DFT results

We ran PW91 on TaNb₂V₂N₅ (space group P3m1) (remark: doubtful: the average over energy may be far from the value at the Fermi level itself, and can even change the other way) and found that its density of states within about 0.4 eV of the Fermi level is 0.160 states/eV per atom.